Compound	Space group	System	Theory	Remark	Result	experiment
KNaCdO2	C2/m	-	PBEsol	without LO-TO splitting	highest phonon wavenumber at q = 0 (without LO–TO splitting) 457 cm⁻¹	-
IrPdCuGa	F-43m	under biaxial strain of +2% in the (001) plane, other dimensions fixed	HSEsol+SOC	-	density of states within about 0.2 eV of the Fermi energy 0.254 states/eV per atom; Fermi velocity averaged over the Fermi surface 7.143 10⁵ m/s; energy relative to the unstrained structure 14.74 meV atom⁻¹; mean in-plane stress σ_∥ (positive = tensile) 8.570 GPa	-
D022 tantalum trialuminide	-	+1.5% [100]/[001] shear strain	PET-OMAD-S (machine-learned potential)	without LO-TO splitting	highest phonon wavenumber at q = 0 (without LO–TO splitting) 342 cm⁻¹	-
tetragonal silver(I,III) oxide	-	-	PBEsol	without LO-TO splitting	highest phonon wavenumber at q = 0 (without LO–TO splitting) 553 cm⁻¹	-
YLuNi2Sb2	P-4m2	m/n superlattice, m = 2, n = 2	r²SCAN	-	average lattice thermal conductivity at 300 K 6.089 W m⁻¹ K⁻¹; lattice thermal conductivity κ_⊥ (normal to c) at 300 K 6.654 W m⁻¹ K⁻¹; lattice thermal conductivity κ_L along c at 300 K 4.958 W m⁻¹ K⁻¹; isotopically pure lattice thermal conductivity κ_pure at 300 K, averaged over x, y and z 6.185 W m⁻¹ K⁻¹	-
Cd2MnI5Cl	Cm	-	rVV10	-	formation energy -0.91 eV per atom	-
germanium monoxide	P2_13	-	PET-OMat-S (machine-learned potential)	-	average lattice thermal conductivity at 300 K 5.392 W m⁻¹ K⁻¹; isotopically pure lattice thermal conductivity κ_pure at 300 K, averaged over x, y and z 5.475 W m⁻¹ K⁻¹	-
Pd6In3Tl2Ga	Cmmm	-	PBEsol	-	lowest zone-center optical phonon frequency (negative if imaginary) 31.92 cm⁻¹	-
LaCu4In	F-43m	-2% biaxial strain parallel to (001)	PET-OMat-S (machine-learned potential)	-	energy relative to the unstrained structure 4.628 meV atom⁻¹; mean in-plane stress σ_∥ (positive = tensile) -2.211 GPa	-
MgInZr8Cu2	I4/mmm	-	r²SCAN-L	-	density of states within about 0.4 eV of the Fermi energy 0.857 states/eV per atom	-
Ir2Rh	Immm	-	PBEsol	-	volume 13.8 Å³/atom	-
Cu2InGa	P4/mmm	on the lattice of Ir2InGa	optPBE-vdW	-	density of states within about 0.2 eV of the Fermi energy 0.361 states/eV per atom; Fermi velocity averaged over the Fermi surface 10.18 10⁵ m/s	-
In2Al2PAs3	P3m1	+2.4% biaxial strain parallel to (10-10)	PBEsol	-	lowest zone-center optical phonon frequency (negative if imaginary) 40.81 cm⁻¹	-
PbP	R3m	-	HSE06	-	calculated energy band gap 0.00 eV	-
YCrF6	R-3	-1.5% biaxial strain in the (0001) plane	PBE0	-	calculated energy band gap 6.61 eV	-
AuPSeS	P1	-	optB88-vdW	-	mixing enthalpy with respect to Pm AuPS2 and Pm AuPSe2 1.533 meV atom⁻¹	-
Sc6InGaN8	R3m	-	PET-OMat-S+D3(BJ) (machine-learned potential)	-	volume 11.2 Å³/atom	-
SnGe2Pb5	R3m	-	WC	doubtful: it includes the strain energy of another functional's geometry	formation energy 0.27 eV per atom	-
TiGeO4	Cmmm	-	rigid-ion Morse (force field)	-	energy difference ΔE with respect to the I-4m2 phase -36.98 meV atom⁻¹	-
TiTaV2Ge2	P4mm	-	r²SCAN	-	ρ × λ parallel to the c axis 28.45 10⁻¹⁶ Ω m²	-
Nb4As3P	C2	-	PBEsol	-	isotropic aggregate V_S 3.636 km/s; elastic-constant Debye temperature T_D 470.6 K	-
Ag3PSe4	P-43m	-	PET-OMAD-S (machine-learned potential)	-	Hill-averaged shear modulus G_H 13.55 GPa; E_Hill 37.62 GPa; stiffness matrix element C11 67.96 GPa; stiffness matrix element C12 49.67 GPa; stiffness matrix element C44 17.65 GPa; Poisson's ratio ν_H in the Hill approximation 0.388	-
Pb4SiGe3	P3m1	-2.25% biaxial strain parallel to (10-10)	SevenNet-0 (machine-learned potential)	-	lowest zone-center optical phonon frequency (negative if imaginary) 11.46 cm⁻¹	-
barium aluminum niobate	P4/mmm	-	HSE06	-	volumetric mass density 6.396 g cm⁻³; mean nearest-neighbour (NN) spacing 2.123 Å; lattice parameter a 3.992 Å; unit-cell parameter c 7.990 Å; average distance from the Ba site to its 11 nearest neighbors 2.817 Å	-
tin ditelluride	P6_3/mmc	fixed TiTe2 cell	HSE12	-	calculated energy band gap 0.00 eV	-
ZrTiSi2	Amm2	-	SG4	-	density of states within about 0.2 eV of the Fermi energy 0.328 states/eV per atom; Fermi velocity averaged over the Fermi surface 3.840 10⁵ m/s; directionally averaged bare plasma frequency 3.244 eV; direction-averaged resistivity scaling figure of merit (ρ_0λ) 23.02 10⁻¹⁶ Ω m²	-
Sn6SiC	P3m1	+1.5% biaxial strain parallel to (0001)	GFN1-xTB (tight binding)	without LO-TO splitting	highest phonon wavenumber at q = 0 (without LO–TO splitting) 535 cm⁻¹	-
YCd2BiO6	R3	-	r²SCAN	-	lowest zone-center optical phonon frequency (negative if imaginary) 92.84 cm⁻¹	-
Sc4S7O	Cm	-	SevenNet-0 (machine-learned potential)	doubtful: it relaxed to a cell whose proportions differ from the given one's by over 8%	isotropic aggregate V_S 2.518 km/s; elastic-constant Debye temperature T_D 317.4 K	-
Ba2MgS2Br2	I4/mmm	+1% biaxial strain in the (100) plane	r²SCANh	-	calculated direct band gap 3.854 eV	-
Pt2Ge2TeS	P2_1	at a pressure of 20 GPa	HSE06	-	calculated energy band gap 0.98 eV	-
Mg3Sb2	P-3m1	+1.5% uniaxial strain along [0001]	PBEsol+D3	-	calculated energy band gap 0.24 eV	unstrained Mg3Sb2 (P-3m1): band gap = 0.82 eV (0 K)